When the gas-phase reaction InH2(CF3) → InH(CF3) + H is calculated with a collision-limit estimate on ωB97M-V//PBE0-D3(BJ) (remark: not checked against measurements), the log₁₀ of the upper-bound high-pressure-limit rate coefficient in s⁻¹ at 200 °C is -16.7, the log₁₀ of the upper-bound high-pressure-limit rate coefficient in s⁻¹ at 300 °C is -11.0 and the log₁₀ of the upper-bound high-pressure-limit rate coefficient in s⁻¹ at 400 °C is -6.9.
We ran a collision-limit estimate on r²SCAN-D4//PBE0-D3(BJ) on the gas-phase reaction ZrF4(NMe3) → ZrF4 + NMe3 (remark: not checked against measurements) and found that its log₁₀ of the upper-bound high-pressure-limit rate coefficient in s⁻¹ at 200 °C is 6.6, its log₁₀ of the upper-bound high-pressure-limit rate coefficient in s⁻¹ at 300 °C is 8.6 and its log₁₀ of the upper-bound high-pressure-limit rate coefficient in s⁻¹ at 400 °C is 10.0.
When the gas-phase reaction AlH3(NMe3) → AlH3 + NMe3 is calculated with a collision-limit estimate on CCSD(T)//PBE0-D3(BJ) (remark: not checked against measurements), the log₁₀ of the upper-bound high-pressure-limit rate coefficient in s⁻¹ at 200 °C is 2.5, the log₁₀ of the upper-bound high-pressure-limit rate coefficient in s⁻¹ at 300 °C is 5.1 and the log₁₀ of the upper-bound high-pressure-limit rate coefficient in s⁻¹ at 400 °C is 6.9.
When the gas-phase reaction HfF2(OH)2 → HfF(OH)2 + F is calculated with a collision-limit estimate on PBE0-D3(BJ) (remark: not checked against measurements), the log₁₀ of the upper-bound high-pressure-limit rate coefficient in s⁻¹ at 200 °C is -54.6, the log₁₀ of the upper-bound high-pressure-limit rate coefficient in s⁻¹ at 300 °C is -42.2 and the log₁₀ of the upper-bound high-pressure-limit rate coefficient in s⁻¹ at 400 °C is -33.5.
When the gas-phase reaction Bi(iBu)3 → Bi(iBu)2 + iBu is calculated with a collision-limit estimate on r²SCAN-D4//PBE0-D3(BJ) (remark: not checked against measurements), the log₁₀ of the upper-bound high-pressure-limit rate coefficient in s⁻¹ at 200 °C is 0.4, the log₁₀ of the upper-bound high-pressure-limit rate coefficient in s⁻¹ at 300 °C is 4.0 and the log₁₀ of the upper-bound high-pressure-limit rate coefficient in s⁻¹ at 400 °C is 6.5.
We ran a collision-limit estimate on ωB97M-V//PBE0-D3(BJ) on the gas-phase reaction [InH3]2 → 2 InH3 (remark: not checked against measurements) and found that its log₁₀ of the upper-bound high-pressure-limit rate coefficient in s⁻¹ at 200 °C is 6.4, its log₁₀ of the upper-bound high-pressure-limit rate coefficient in s⁻¹ at 300 °C is 8.1 and its log₁₀ of the upper-bound high-pressure-limit rate coefficient in s⁻¹ at 400 °C is 9.3.
When the gas-phase reaction Ga(CH2Ph)Cl2 → GaCl2 + CH2Ph is calculated with a collision-limit estimate on ωB97M(2)//PBE0-D3(BJ) (remark: not checked against measurements), the log₁₀ of the upper-bound high-pressure-limit rate coefficient in s⁻¹ at 200 °C is -10.3, the log₁₀ of the upper-bound high-pressure-limit rate coefficient in s⁻¹ at 300 °C is -5.1 and the log₁₀ of the upper-bound high-pressure-limit rate coefficient in s⁻¹ at 400 °C is -1.4.
We ran a collision-limit estimate on ωB97M(2)//PBE0-D3(BJ) on the gas-phase reaction HfBr(OMe)3 → HfBr(OMe)2 + OMe (remark: not checked against measurements) and found that its log₁₀ of the upper-bound high-pressure-limit rate coefficient in s⁻¹ at 200 °C is -35.2, its log₁₀ of the upper-bound high-pressure-limit rate coefficient in s⁻¹ at 300 °C is -25.5 and its log₁₀ of the upper-bound high-pressure-limit rate coefficient in s⁻¹ at 400 °C is -18.8.
We ran a collision-limit estimate on PBE0-D3(BJ) on the gas-phase reaction NbOCl3 → NbOCl2 + Cl (remark: not checked against measurements) and found that its log₁₀ of the upper-bound high-pressure-limit rate coefficient in s⁻¹ at 200 °C is -30.4, its log₁₀ of the upper-bound high-pressure-limit rate coefficient in s⁻¹ at 300 °C is -22.0 and its log₁₀ of the upper-bound high-pressure-limit rate coefficient in s⁻¹ at 400 °C is -16.1.
We ran a collision-limit estimate on ωB97M-V//PBE0-D3(BJ) on the gas-phase reaction TiCl2(NH2)2 → TiCl2(NH2) + NH2 (remark: not checked against measurements) and found that its log₁₀ of the upper-bound high-pressure-limit rate coefficient in s⁻¹ at 200 °C is -17.1, its log₁₀ of the upper-bound high-pressure-limit rate coefficient in s⁻¹ at 300 °C is -11.0 and its log₁₀ of the upper-bound high-pressure-limit rate coefficient in s⁻¹ at 400 °C is -6.8.
When the gas-phase reaction Zr(OMe)4(NHMe2) → Zr(OMe)4 + HNMe2 is calculated with a collision-limit estimate on CCSD(T)//PBE0-D3(BJ) (remark: not checked against measurements), the log₁₀ of the upper-bound high-pressure-limit rate coefficient in s⁻¹ at 200 °C is 9.4, the log₁₀ of the upper-bound high-pressure-limit rate coefficient in s⁻¹ at 300 °C is 10.8 and the log₁₀ of the upper-bound high-pressure-limit rate coefficient in s⁻¹ at 400 °C is 11.8.
We ran a collision-limit estimate on ωB97M(2)//PBE0-D3(BJ) on the gas-phase reaction IrCl(cod) → IrCl + cod (cod: 1,5-cyclooctadiene) (remark: not checked against measurements; spin-orbit coupling is treated only roughly) and found that its log₁₀ of the upper-bound high-pressure-limit rate coefficient in s⁻¹ at 200 °C is -31.6, its log₁₀ of the upper-bound high-pressure-limit rate coefficient in s⁻¹ at 300 °C is -22.7 and its log₁₀ of the upper-bound high-pressure-limit rate coefficient in s⁻¹ at 400 °C is -16.4.
We ran a collision-limit estimate on PBE0-D3(BJ) on the gas-phase reaction SbMe2(tBu) → SbMe2 + tBu (remark: not checked against measurements) and found that its log₁₀ of the upper-bound high-pressure-limit rate coefficient in s⁻¹ at 200 °C is -2.1, its log₁₀ of the upper-bound high-pressure-limit rate coefficient in s⁻¹ at 300 °C is 1.7 and its log₁₀ of the upper-bound high-pressure-limit rate coefficient in s⁻¹ at 400 °C is 4.4.
We ran a collision-limit estimate on PBE0-D3(BJ) on the gas-phase reaction InCpMe2 → InCpMe + Me (remark: not checked against measurements) and found that its log₁₀ of the upper-bound high-pressure-limit rate coefficient in s⁻¹ at 200 °C is -7.7, its log₁₀ of the upper-bound high-pressure-limit rate coefficient in s⁻¹ at 300 °C is -3.0 and its log₁₀ of the upper-bound high-pressure-limit rate coefficient in s⁻¹ at 400 °C is 0.2.
When the gas-phase reaction RhCp(C2H4)(CO) → RhCp(CO) + C2H4 is calculated with a collision-limit estimate on CCSD(T)//PBE0-D3(BJ) (remark: not checked against measurements; a ground state's spin is unsure), the log₁₀ of the upper-bound high-pressure-limit rate coefficient in s⁻¹ at 200 °C is -4.0, the log₁₀ of the upper-bound high-pressure-limit rate coefficient in s⁻¹ at 300 °C is 0.0 and the log₁₀ of the upper-bound high-pressure-limit rate coefficient in s⁻¹ at 400 °C is 2.7.
We ran a collision-limit estimate on ωB97M(2)//PBE0-D3(BJ) on the gas-phase reaction BMe(OH)2 → B(OH)2 + Me (remark: not checked against measurements) and found that its log₁₀ of the upper-bound high-pressure-limit rate coefficient in s⁻¹ at 200 °C is -31.1, its log₁₀ of the upper-bound high-pressure-limit rate coefficient in s⁻¹ at 300 °C is -22.5 and its log₁₀ of the upper-bound high-pressure-limit rate coefficient in s⁻¹ at 400 °C is -16.5.
We ran a collision-limit estimate on r²SCAN-D4//PBE0-D3(BJ) on the gas-phase reaction [Cd(OtBu)2]2 → 2 Cd(OtBu)2 (remark: not checked against measurements) and found that its log₁₀ of the upper-bound high-pressure-limit rate coefficient in s⁻¹ at 200 °C is 2.8, its log₁₀ of the upper-bound high-pressure-limit rate coefficient in s⁻¹ at 300 °C is 5.9 and its log₁₀ of the upper-bound high-pressure-limit rate coefficient in s⁻¹ at 400 °C is 8.1.
We ran a collision-limit estimate on r²SCAN-D4//PBE0-D3(BJ) on the gas-phase reaction Ga(vinyl)3 → Ga(vinyl)2 + vinyl (remark: not checked against measurements) and found that its log₁₀ of the upper-bound high-pressure-limit rate coefficient in s⁻¹ at 200 °C is -17.0, its log₁₀ of the upper-bound high-pressure-limit rate coefficient in s⁻¹ at 300 °C is -10.7 and its log₁₀ of the upper-bound high-pressure-limit rate coefficient in s⁻¹ at 400 °C is -6.2.
When the gas-phase reaction MoI2 → MoI + I is calculated with a collision-limit estimate on ωB97M-V//PBE0-D3(BJ) (remark: not checked against measurements), the log₁₀ of the upper-bound high-pressure-limit rate coefficient in s⁻¹ at 200 °C is -10.5, the log₁₀ of the upper-bound high-pressure-limit rate coefficient in s⁻¹ at 300 °C is -6.0 and the log₁₀ of the upper-bound high-pressure-limit rate coefficient in s⁻¹ at 400 °C is -2.8.
When the gas-phase reaction TiF4(NH3) → TiF4 + NH3 is calculated with a collision-limit estimate on ωB97M-V//PBE0-D3(BJ) (remark: not checked against measurements), the log₁₀ of the upper-bound high-pressure-limit rate coefficient in s⁻¹ at 200 °C is 8.7, the log₁₀ of the upper-bound high-pressure-limit rate coefficient in s⁻¹ at 300 °C is 10.1 and the log₁₀ of the upper-bound high-pressure-limit rate coefficient in s⁻¹ at 400 °C is 11.1.
When the gas-phase reaction Mg(OSiMe3)2 → Mg(OSiMe3) + OSiMe3 is calculated with a collision-limit estimate on r²SCAN-D4//PBE0-D3(BJ) (remark: not checked against measurements), the log₁₀ of the upper-bound high-pressure-limit rate coefficient in s⁻¹ at 200 °C is -30.8, the log₁₀ of the upper-bound high-pressure-limit rate coefficient in s⁻¹ at 300 °C is -22.1 and the log₁₀ of the upper-bound high-pressure-limit rate coefficient in s⁻¹ at 400 °C is -15.9.
We ran a collision-limit estimate on ωB97M(2)//PBE0-D3(BJ) on the gas-phase reaction GaEt3(OMe2) → GaEt3 + Me2O (remark: not checked against measurements) and found that its log₁₀ of the upper-bound high-pressure-limit rate coefficient in s⁻¹ at 200 °C is 11.9 and its log₁₀ of the upper-bound high-pressure-limit rate coefficient in s⁻¹ at 300 °C is 12.9.
When the gas-phase reaction Se(SiH3)Cl → SeCl + SiH3 is calculated with a collision-limit estimate on ωB97M-V//PBE0-D3(BJ) (remark: not checked against measurements), the log₁₀ of the upper-bound high-pressure-limit rate coefficient in s⁻¹ at 200 °C is -15.2, the log₁₀ of the upper-bound high-pressure-limit rate coefficient in s⁻¹ at 300 °C is -9.6 and the log₁₀ of the upper-bound high-pressure-limit rate coefficient in s⁻¹ at 400 °C is -5.6.
When the gas-phase reaction MoF5(SH) → MoF5 + SH is calculated with a collision-limit estimate on ωB97M(2)//PBE0-D3(BJ) (remark: not checked against measurements), the log₁₀ of the upper-bound high-pressure-limit rate coefficient in s⁻¹ at 200 °C is 4.0, the log₁₀ of the upper-bound high-pressure-limit rate coefficient in s⁻¹ at 300 °C is 6.5 and the log₁₀ of the upper-bound high-pressure-limit rate coefficient in s⁻¹ at 400 °C is 8.2.